| formula | symmetry | case | method | remark | result |
|---|---|---|---|---|---|
| CsCl-type RuSi | Pm-3m | Hf substituting for Ru, 1 in 16 | LAK | - | density of states within about 0.4 eV of the Fermi level 0.318 states/eV per atom |
| NbRhAs | Pnma | - | r2SCAN | - | density of states within about 0.4 eV of the Fermi level 0.625 states/eV per atom; shear modulus (Hill average) 71.28 GPa; Young's modulus (Hill average) 192.7 GPa; Poisson's ratio (Hill average) 0.352; longitudinal speed of sound in a polycrystal 5.659 km/s; transverse speed of sound in a polycrystal 2.707 km/s |
| CaMn$_{4}$Ge$_{6}$ | I$\bar{4}$2m | - | HSEsol | - | density of states within about 0.4 eV of the Fermi level 0.411 states/eV per atom; spin polarisation near the Fermi level -6.45 %; largest spin moment on one atom 2.934 μB |
| MoAl$_{5}$ | P6$_{3}$22 | - | HSE06 | - | density of states within about 0.4 eV of the Fermi level 0.157 states/eV per atom |
| Ti$_{4}$N$_{2}$AsSb | P$\bar{6}$m2 | - | OFR2 | - | density of states within about 0.4 eV of the Fermi level 0.511 states/eV per atom |
| Ca2CuO3 | Immm | P substituting for Cu, 1 in 5 | HSE06 | - | density of states within about 0.4 eV of the Fermi level 0.096 states/eV per atom |
| Ti$_{2}$RuNiGe$_{2}$ | Pmn2$_{1}$ | - | OFR2 | - | density of states within about 0.4 eV of the Fermi level 0.663 states/eV per atom |
| Hf4C3Sb | P63/mmc | - | r2SCAN | doubtful | density of states within about 0.4 eV of the Fermi level 0.326 states/eV per atom |
| ZrTi$_{2}$Pt$_{9}$ | P4/mmm | neutral vacancy on the platinum sublattice (site 4 of 4), simulation box of 24 atoms | TM | doubtful: the average over energy may be far from the value at the Fermi level itself, and can even change the other way | density of states within about 0.4 eV of the Fermi level 0.561 states/eV per atom |
| Sr$_{7}$In$_{3}$O$_{2}$ | P2/m | - | HISS | - | density of states within about 0.4 eV of the Fermi level 0.310 states/eV per atom |
| Fe$_{7}$Co | Fm$\bar{3}$m | - | HISS | - | density of states within about 0.4 eV of the Fermi level 0.488 states/eV per atom; spin polarisation near the Fermi level -65.12 %; largest spin moment on one atom 2.926 μB |
| LaY$_{2}$In$_{3}$ | P4/mmm | - | HSE06 | - | density of states within about 0.4 eV of the Fermi level 0.443 states/eV per atom |
| MgCd$_{3}$B$_{8}$ | P6/mmm | - | PBEsol | - | density of states within about 0.4 eV of the Fermi level 0.219 states/eV per atom; energy of mixing from MgB2 and CdB2 in the P6/mmm structure 6.655 meV/atom |
| TaNi$_{7}$ | P$\bar{6}$m2 | copper replacing nickel (site 1 of 3), 1-in-21 replacement | r2SCAN | - | density of states within about 0.4 eV of the Fermi level 1.257 states/eV per atom |
| r-TiAl$_{2}$ | - | palladium replacing aluminum (next to 8 Al and 4 Ti), dopant: Pd, 12.5% | HSE06 | - | density of states within about 0.4 eV of the Fermi level 0.368 states/eV per atom |
| Ni$_{12}$ZnGe$_{3}$ | Im$\bar{3}$m | - | BEEF-vdW | - | density of states within about 0.4 eV of the Fermi level 0.900 states/eV per atom; spin polarisation near the Fermi level -19.66 %; largest spin moment on one atom 0.170 μB |
| Ba$_{2}$Pd$_{6}$SiAs | R$\bar{3}$m | neutral vacancy on the palladium sublattice, simulation box of 30 atoms | HSE06 | - | density of states within about 0.4 eV of the Fermi level 0.307 states/eV per atom |
| AlB2-type yttrium diboride | - | potassium replacing yttrium, 1-in-8 replacement | r²SCAN+SOC | - | density of states within about 0.4 eV of the Fermi level 0.312 states/eV per atom |
| InGa$_{3}$P$_{3}$Sb | Pmm2 | germanium replacing antimony, 1-in-4 replacement | PBEsol | - | density of states within about 0.4 eV of the Fermi level 0.066 states/eV per atom |
| HfTiBr$_{6}$ | P$\bar{3}$1m | - | rVV10 | - | density of states within about 0.4 eV of the Fermi level 0.482 states/eV per atom; spin polarisation near the Fermi level 58.30 %; largest spin moment on one atom 0.621 μB |
| Zn2Al7 | P-31m | Cd substituting for Zn, 1 in 6 | LDA | doubtful | density of states within about 0.4 eV of the Fermi level 0.332 states/eV per atom |
| NbS (niobium monosulfide) | P3m1 | cadmium replacing niobium, 1-in-18 replacement | HSE06 | - | density of states within about 0.4 eV of the Fermi level 0.488 states/eV per atom |
| Ba2PdCu3Sb4 | P-4m2 | neutral Sb vacancy (site 1 of 3), 30-atom cell | PBEsol | - | density of states within about 0.4 eV of the Fermi level 0.395 states/eV per atom |
| VWGeSi3 | Amm2 | neutral Ge-on-Si antisite (next to 3 Ge, 2 Si, 2 V and 3 W), 36-atom cell | rev-vdW-DF2 | - | density of states within about 0.4 eV of the Fermi level 0.329 states/eV per atom |